DFT results

- LuGaB<sub>2</sub>O<sub>6</sub> (R-3, no. 148): HSEsol calculated smallest direct gap 6.909 eV
- MgAl<sub>2</sub>Se<sub>4</sub> (I-4, no. 82): r2SCAN+D3(BJ) electron effective mass m* 0.32 m_0